Computed values

| Formula | Space group | System | Method | Result |
|---|---|---|---|---|
| Sn2SiC | No. 160 | - | DFT (LDA) | lattice constant a 3.836 Å; lattice constant c 19.34 Å; density 5.607 g/cm³; mean distance to the nearest neighbour 2.134 Å; shortest distance between two atoms 1.870 Å |
| Sn3Si5 | No. 25 | arsenic-on-tin substitution (AsSn) (site 1 of 3), sublattice concentration 1/12 | DFT-r2SCAN | lattice constant a 4.088 Å; lattice constant b 4.156 Å; lattice constant c 11.67 Å; mean distance from the doped site to its 4 nearest neighbours 2.473 Å; change in volume per atom -1.517 % |